Computed values

With DFT (r2SCAN), we obtain for hexagonal MgHf2B6 [P6/mmm] a 300 K lattice-scattering resistivity in the basal plane of 8.432 μΩ-cm, a phonon-limited electrical resistivity ρc at 300 K of 10.61 μΩ-cm, an electron-phonon coupling strength λ of 0.267 and an average distance an electron travels between collisions at 300 K of 19.25 nm.